First-principles data

Q: What does HSE06 give for the (01-1) surface of pyroxmangite (MnSiO3) (space group P-1) (ending in O (out of MnSiO4) over Mn, O, MnSiO3 (out of MnSiO4), O, MnSi, MnO2, 2 O, MnSi2O2, O, MnO3 and MnSi2, from the bulk band edges)?
A: The E_vac − E_VBM is 6.9 eV.

Q: What does r2SCAN+rVV10 with HSE06 band edges give for Sn_S in berndtite (SnS2) (space group P-3m1) (remark: further charges may be stable)?
A: The zero-phonon energy for hole capture at a centre of charge +2 is 1.43 eV, the d_FC (hole capture, initial charge state +2) is 0.53 eV, the mean phonon energy of the q → q + 1 hole-capture transition with q = +2 is 24 meV, the lower limit on the Huang–Rhys factor for hole capture by a center of charge +2 is 22.1, the crossing-point barrier for nonradiative multiphonon hole capture by the center in charge state +2 is 0.38 eV and the photoluminescence peak energy for radiative recombination of a valence-band hole with the defect in charge state +2 is 0.89 eV.